Computed values

formula & space group & case & method & remark & result \\
\hline
CuNiF₄ & P2₁/c & (100) face, F-terminated, with Cu beneath, from the bulk band edges & r²SCAN+U & - & VBM depth below vacuum 6.67 eV \\
α-Ga2O3 & R-3c & F on O's site & r²SCAN with HSE06 band edges & further charges may be stable & (+1/0) donor level above the valence band 4.60 eV; (+1/0) donor level below the conduction band 0.02 eV \\
bixbyite diindium trioxide & Ia3̄ & (Vac(In)–Si(In)) defect complex & DFT (r2SCAN) & the host may rearrange around Si_In–v_In(+1) & binding energy for (Si(In)-Vac(In))• from Si(In)• + Vac(In)× (energy cost of separating the pair) 1.19 eV \\
yttrium orthoscandate (YScO₃) & Ibca & migration of the Y vacancy, ion charge: 3, path: the easiest & HSE06 on a learned potential's paths & - & migration barrier via the ion's own sites only 1.80 eV \\
V0.75Mn0.25O2 & Pmma & random alloy & r²SCAN+U & - & E_form -2.31 eV per atom \\
CrSiF₆ & P1̄ & (101̄) face, F-terminated, with F and F beneath & r²SCAN+U & - & local magnetic moment of the topmost Cr atoms 3.12 μ_B \\
VFe & Pm-3m & (100) surface, ending in Fe over V & DFT (r2SCAN) & - & work function 3.96 eV \\
cubic CsGeBr3 & Pm-3m & (310) surface, ending in half a plane of CsGeBr over 2 Br & r²SCAN+rVV10 & - & outward displacement of the outermost Cs atoms relative to the slab centre -0.35 angstrom; outward displacement of the outermost Ge atoms relative to the slab centre 0.02 angstrom; outward displacement of the outermost Br atoms relative to the slab centre -0.14 angstrom \\